Simulation summary

bare CoSi2(111), ending in a Si-Co-Si trilayer, surface Co atom (bonded to 7 Si, and to Si of the adsorbate; 0.4 Å below the adsorbate-free surface's top heavy atom) beside reacted SiH(NMe2)3 (split into C6H18N3Si (on Co and Si) and H (on Co)), coverage 0.91 per nm²
functional: PBEsol ΔSCF on r2SCAN+rVV10 geometries
remark: its lab check passed, but had no case like this; other products may be lower
XPS chemical shift of Co 2p3/2 from the substrate component: 0.29 eV

bare (0001)-oriented cobalt surface, surface Co atom (bonded to 9 Co, and to O of the adsorbate; 0.2 Å above the adsorbate-free surface's top heavy atom) beside intact adsorbed MeOH, adsorbed at an areal density of 1.19/nm²
functional: RPBE ΔSCF on r2SCAN+rVV10 geometries
remark: about the mean of a spin-split line
XPS chemical shift of Co 2p3/2 from the substrate component: -0.14 eV